Calculated properties

| crystal | symmetry | system | functional | migration barrier for interstitial Cu [eV] |
|---|---|---|---|---|
| SmPaO4 | P4/mmm | ion: Cu, by: interstitial, directions: 1 | r²SCAN (on a learned potential's structures, which DFT didn't relax again where its forces were small, with any size correction from that potential's own relaxations) | 2.20 |
| Ca2SnO4 | Pbam | ion: Cu, by: interstitial, directions: 1 | r²SCAN (on a learned potential's structures, which DFT didn't relax again where its forces were small, with any size correction from that potential's own relaxations) | 0.63 |
| benitoite-type BaO9Si4 | - | ion: Cu, by: interstitial, directions: 1 | r²SCAN (on a learned potential's structures, which DFT didn't relax again where its forces were small, with any size correction from that potential's own relaxations) | 1.34 |
| Ga2In6O8Pt | Fm-3m, no. 225 | - | r²SCAN (on a learned potential's structures, which DFT didn't relax again where its forces were small, with any size correction from that potential's own relaxations) | 0.44 |
| B6O12TeZn4 | I-43m, no. 217 | ion: Cu, by: interstitial, directions: 1 | r²SCAN (on a learned potential's structures, which DFT didn't relax again where its forces were small, with any size correction from that potential's own relaxations) | 1.52 |
| CrO4Zn | Cmcm, no. 63 | ion: Cu, by: interstitial, directions: 1 | r²SCAN (on a learned potential's structures, which DFT didn't relax again where its forces were small, with any size correction from that potential's own relaxations) | 1.33 |
| Ca3N8Ta2Zr2 | C2/m, no. 12 | ion: Cu, by: interstitial, directions: 1 | r²SCAN (on a learned potential's structures, which DFT didn't relax again where its forces were small, with any size correction from that potential's own relaxations) | 5.70 |
| AlDyO3 | R-3c, no. 167 | ion: Cu, by: interstitial, directions: 1 | r²SCAN (on a learned potential's structures, which DFT didn't relax again where its forces were small, with any size correction from that potential's own relaxations) | 1.18 |
| La2Be2SiO7 | P-421m | ion: Cu, by: interstitial, directions: 1 | r²SCAN (on a learned potential's structures, which DFT didn't relax again where its forces were small, with any size correction from that potential's own relaxations) | 0.88 |
| pyrochlore O7Pt2Y2 | - | ion: Cu, by: interstitial, directions: 1 | r²SCAN (on a learned potential's structures, which DFT didn't relax again where its forces were small, with any size correction from that potential's own relaxations) | 2.15 |
| Ca3N8Ta2Ti2 | C2/m, no. 12 | ion: Cu, by: interstitial, directions: 1 | r²SCAN (on a learned potential's structures, which DFT didn't relax again where its forces were small, with any size correction from that potential's own relaxations) | 4.81 |
| calcite-type AlBO3 | R-3c, no. 167 | ion: Cu, by: interstitial, directions: 1 | r²SCAN (on a learned potential's structures, which DFT didn't relax again where its forces were small, with any size correction from that potential's own relaxations) | 0.43 |
| Ca4Al6O12Te | I-43m | - | r²SCAN (on a learned potential's structures, which DFT didn't relax again where its forces were small, with any size correction from that potential's own relaxations) | 1.95 |
| BaAc2ZnO5 | I4/mcm | ion: Cu, by: interstitial, directions: 1 | r²SCAN (on a learned potential's structures, which DFT didn't relax again where its forces were small, with any size correction from that potential's own relaxations) | 1.28 |
| BaGeO9Si3 | P-6c2, no. 188 | ion: Cu, by: interstitial, directions: 1 | r²SCAN (on a learned potential's structures, which DFT didn't relax again where its forces were small, with any size correction from that potential's own relaxations) | 1.43 |
| MgO12Re2Sr4 | R-3, no. 148 | ion: Cu, by: interstitial, directions: 1 | r²SCAN (on a learned potential's structures, which DFT didn't relax again where its forces were small, with any size correction from that potential's own relaxations) | 3.41 |
| Ruddlesden-Popper O4Sr2Ti | I4/mmm, no. 139 | ion: Cu, by: interstitial, directions: 1 | r²SCAN (on a learned potential's structures, which DFT didn't relax again where its forces were small, with any size correction from that potential's own relaxations) | 0.45 |
| beta-CoHO2 | - | ion: Cu, by: interstitial, directions: 1 | r²SCAN+U (on a learned potential's structures, which DFT didn't relax again where its forces were small, with any size correction from that potential's own relaxations) | 0.23 |
| B3O7ScSr | Cmme, no. 67 | ion: Cu, by: interstitial, directions: 1 | r²SCAN (on a learned potential's structures, which DFT didn't relax again where its forces were small, with any size correction from that potential's own relaxations) | 0.98 |
| Lu3Mg2O14Sb3 | R-3m, no. 166 | ion: Cu, by: interstitial, directions: 1 | r²SCAN (on a learned potential's structures, which DFT didn't relax again where its forces were small, with any size correction from that potential's own relaxations) | 1.34 |